Within r2SCAN+rVV10, C₁₄H₁₄NiO₁₆ [P1̄] is found to have a formation energy of -0.8 eV atom⁻¹.

Within SevenNet-l3i5 (machine-learned potential), LuHfZr₂N₄ [P2/m] is found to have a wavenumber of the lowest-lying optical phonon at the Brillouin zone centre (negative if imaginary) of 108.6 1/cm.

Within OFR2, NbV₃CN₃ [P3m1] is found to have a total magnetic moment per atom of 0.2 μ_B/atom.

WC [F-43m] was studied in RPA@r2SCAN, where its formation energy equals 0.6 eV atom⁻¹. When WC (P-6m2) is measured, the formation enthalpy is -39 kJ/mol, or -0.2 eV/atom (298 K).

Co₃Sn₄ [R3̄m] was studied in GGA-PBEsol, where its wavenumber of the lowest-lying optical phonon at the Brillouin zone centre (negative if imaginary) equals 79.45 1/cm.

ordered SnTaS₀.₅Se₃.₅ [P3m1] ((0001)-plane biaxial strain: +0.8%) was studied in r2SCAN+D3(BJ), where its electronic DOS in a window of about ±0.4 eV centered on the Fermi energy equals 0.340 states/eV per atom, its energy relative to the unstrained structure equals 1.471 meV per atom and its average in-plane stress (σxx + σyy)/2 (tensile > 0) equals 1.243 GPa.

Within HSE, Rb2HfCl4Br2 [C2/m] (on the lattice of Cs2HfCl4Br2) is found to have a calculated VBM–CBM gap of 5.0 eV.

Ir₃Co₄Ni [P4mm] (in the Ir₃Co₄Pt lattice) was studied in GGA-PBEsol (remark: doubtful: the k-mesh, or the interpolation on it, may be too coarse), where its magnetocrystalline anisotropy energy (positive for an easy axis) equals -0.377 meV per atom and its Ku equals -4.874 MJ/m³.

Within OFR2, CdGa₂ [I4/mmm] is found to have a calculated VBM–CBM gap of 0.0 eV.

HfIrSb [P4/nmm] was studied in optPBE-vdW, where its V/N equals 23 Å³/atom.

MgCuO₂ [I4mm] was studied in r2SCAN+D3(BJ) (remark: doubtful; without LO-TO splitting), where its highest phonon wavenumber at q = 0 (without LO–TO splitting) equals 713 1/cm.

Within r²SCAN, Ta2Zn2C [R-3m] is found to have an electronic DOS in a window of about ±0.2 eV centered on the Fermi energy of 0.375 states/eV per atom, a GH of 35.70 GPa, a Hill Young's modulus EH of 98.90 GPa, a c11 of 264.2 GPa, a c12 of 143.7 GPa and a c13 of 70.47 GPa.

Within GGA-PBEsol, Na2PdO3 [C2/m] is found to have a GH of 57.53 GPa, a Hill Young's modulus EH of 145.2 GPa, a Poisson's ratio from the Hill-averaged bulk and shear moduli of 0.262, a speed of sound (longitudinal, polycrystalline) of 5.963 km/s and a polycrystalline transverse sound velocity of 3.387 km/s.

Within PBEsol+D3(BJ), Bi3InS6 [R-3m] (R-3m order with 17% unlike pairs) (remark: doubtful: it includes the strain energy of another functional's geometry) is found to have a relative energy E_rel (reference: R3m ordering) of 0.909 meV per atom.

Within HISS+SOC, Mg₃NbAu₄ [P4/mmm] ((001)-plane biaxial strain: +2%) is found to have a calculated VBM–CBM gap of 0.0 eV.

ordered Ga₀.₄Al₀.₃In₀.₃P₀.₄Sb₀.₆ [Cm] (at a pressure of 3 GPa) was studied in HSEsol, where its calculated VBM–CBM gap equals 0.7 eV.

NiCu [P3m1] (at a pressure of 2 GPa) was studied in DFT-LDA, where its total magnetic moment per atom equals 0.2 μ_B/atom.

C₁₄H₄Te₁₂ [P1̄] was studied in rVV10, where its V/N equals 21 Å³/atom.

Pd4In [Imma] was studied in HSE, where its calculated VBM–CBM gap equals 0.0 eV.

MgZrHg [P4/nmm] was studied in HSE, where its formation energy equals -0.2 eV atom⁻¹.

GdSc2ZnN [P4/mmm] (at 2.5 GPa) was studied in GGA-PBEsol, where its ΔV/V0 equals -2.349 %.

LiVSe2 [R3m] (-0.75% biaxial strain in the (0001) plane) was studied in r²SCAN, where its electron effective mass equals 1.09 m0.

FeB [P6̄m2] was studied in r²SCAN, where its electronic DOS in a window of about ±0.2 eV centered on the Fermi energy equals 0.405 states/eV per atom and its Fermi-surface average of vF equals 3.928 10⁵ m/s.

Within r²SCAN, Co₃Ni₄ [I4/mmm] (at a pressure of 4 GPa) is found to have a total magnetic moment per atom of 1.2 μ_B/atom.